Simulation summary

formula; case; theory; remark; charge-transition level (0/-1) above the valence band edge of bixbyite In2O3 [eV]
interstitial O defect in the near-interface region of an amorphous Al2O3/bixbyite In2O3(001) stack; 2.7 Å into the amorphous Al2O3 from interface 2, bonded to 1 Al + 1 In + 1 O at charge +2, bonded to 3 Al at charge -2; r²SCAN; "one site in one model; one charge is only metastable; the defect moves or rebonds away from this site; its depth differs with its charge; the same calculation in HSE06 missed its lab check"; 1.85